1. Tl$_{2}$K$_{3}$Br$_{5}$ (space group I4/mmm, tetragonal): HSE calculated band gap 3.46 eV
2. I3F (space group Cmc21): rev-vdW-DF2 average volume per atom 35.4 Å3/atom
3. Na2PtO3 (space group C2/m): QSGW calculated band gap 4.22 eV
4. Hg$_{2}$Cs$_{2}$Te$_{3}$ (space group C2/m, monoclinic), shear strain of +3% between the [100] and [010] directions: PET-OMat-S (machine-learned potential) ΔE vs. the undeformed cell 0.762 meV/atom, shear stress 0.182 GPa